Calculated properties

formula & space group & case & functional & result \\
\hline
η-AuSn$_{4}$ & Ccce, #68 & +1% biaxial strain in the (001) plane & r²SCAN & DOS within ~0.2 eV of E$_{F}$ 0.421 states/eV per atom; strain energy E$_{s}$ 1.711 meV atom⁻¹; average in-plane normal stress (+ tensile, − compressive) 0.900 GPa \\
VMoGeSi3 & Amm2 & - & WC & DOS within ~0.2 eV of E$_{F}$ 0.369 states/eV per atom \\